Computed values

With r2SCAN, we obtain for U₂NiSi₃ (space group Fmmm) a mean atomic volume of 18.7 Å³/atom.
With r2SCAN+rVV10, we obtain for FePSe (space group P2₁/c) a mean atomic volume of 14.4 Å³/atom.